ferroelectric lithium tantalate, +3% biaxial strain parallel to (0001) by DD-r²SCANH -> theoretical energy band gap 5.8 eV [lab value: unstrained LiTaO3 (R3c): band gap = 4.7 eV]
Lu₂O₂Se (lutetium oxyselenide) [P3̄m1, no. 164] by HSE12s -> theoretical energy band gap 3.1 eV
Ca2Al3 [Fdd2] by optB86b-vdW -> theoretical energy band gap 0.0 eV
SrLa [P4/nmm] by DFT (PBEsol) -> theoretical energy band gap 0.0 eV